Computed values

| Compound | System | Method | Remark | Result |
|---|---|---|---|---|
| dehydrated amorphous SiO₂ with strained, exposed Si sites and 1.4 free OH/nm² | C atom (in C4H10N; bonded to 2 H, N and C; one of 2 alike) of reacted SiH2(NEt2)2 (split into C4H12NSi (on O) and C4H10N (on Si)), at a coverage of 0.69/nm² | r²SCAN ΔSCF on r²SCAN+rVV10 geometries | not checked against measurements; one small patch, and a learned potential made the glass; the surface is metastable, as it has a lower form; other products may be lower | C 1s CLS relative to the free SiH2(NEt2)2 molecule, C bound to 2 H, N and C 0.05 eV |
| hexagonal La₂O₃ | (Ge_{La} + V_{La}) complex, charge -1, spin 1/2, about C1 symmetry, nucleus: La with 7 O at 2.35 to 2.69 Å, 2.69 Å from the atom with the most spin | PBEsol on HSE06 geometries | this charge is never the stable one | Voronoi atomic spin population ρ -0.005 electrons |